Calculations on orthorhombic Ru3Rh [Amm2] with r2SCAN meta-GGA yield a ρ of 12.46 g/cc, a decomposition energy (negative if stable) of 2 meV per atom, a crystal binding energy relative to isolated atoms of 6.07 eV/atom and a DOS at the Fermi level of 0.76 per eV per atom.
Calculations on MgAlBO4 [Pnma] with r2SCAN meta-GGA yield a ρ of 3.47 g/cc, a decomposition energy (negative if stable) of -8 meV per atom and a crystal binding energy relative to isolated atoms of 6.28 eV/atom. In the lab, MgAlBO4 (Pnma) shows a density of 3.48 g/cm³ (sinhalite, single crystal, natural gem, some iron).